Simulation summary

With DFT-r2SCAN, we obtain for CeRbTe2 (R-3m) a net magnetic moment of 0.0 μB/atom.
With r2SCAN+rVV10, we obtain for AgAsS (Pnma) a formation energy of -0.1 eV/atom.
With r2SCAN+rVV10, we obtain for Be3YAs3 (R-3) a bulk modulus of 80 GPa.
With DFT-r2SCAN, we obtain for V5Ba2O9 (P4/mmm) (remark: the magnetic order is undecided) a net magnetic moment of 0.0 μB/atom.
With r2SCAN+rVV10, we obtain for Cs2Pb2Te3 (C2/c) a formation energy of -0.8 eV/atom.
Calculations on Ca16AlV15O48 (P-1) with r2SCAN+U (remark: the magnetic order is undecided) yield a net magnetic moment of 0.1 μB/atom.
With DFT-r2SCAN, we obtain for Al3CuSc6 (P2_1/m) (remark: the magnetic order is undecided) a largest atomic moment of 0.24 μB, a magnetisation of 0.06 T, a size of the spin polarisation at Fermi level of 10 % and a lead of parallel spins over the best other order of 0.0 meV per magnetic atom.
With DFT-r2SCAN, we obtain for Cs2Te3 (Cmc2_1) a density of 4.58 g/cm³, an energy above competing phases of -24 meV/atom and a cohesive energy of 2.55 eV/atom.
With DFT-HSE06, we obtain for In2Ga3P3S3 (Cm) a calculated band gap of 1.9 eV.
Calculations on V3Ta2Si(10-10) surface (P6_3/mmc) with DFT-r2SCAN yield a surface energy of 2.6 J/m2.
With r2SCAN+U, we obtain for WCrSr2O6 (C2/m) a calculated band gap of 0.8 eV.
Calculations on interstitial As in SnGe2Si (I-42d) with a hydrogen-like model (on r2SCAN's band mass) (remark: a hydrogen-like estimate) yield a defect's acceptor level, above the valence-band top of 0.01 eV and a defect's deepest level, from the nearer band edge of 0.01 eV.
Calculations on La8Cu7CoO24 (Pm-3m) with r2SCAN+U yield a volume of 11 Å³/atom.
Calculations on Be3SrO4 (P-62c) with a fit to the RPA's screening (on r2SCAN's bands) yield an inverse range of the screening of 1.43 Å⁻¹.
With DFT-r2SCAN, we obtain for Dy4Sb3Se (Cmmm) (remark: 4f moments left out) a net magnetic moment of 0.0 μB/atom.
With DFT-PBEsol, we obtain for SnZnTi6 (P-6m2) a shear modulus of 53 GPa and a Young's modulus of 140 GPa.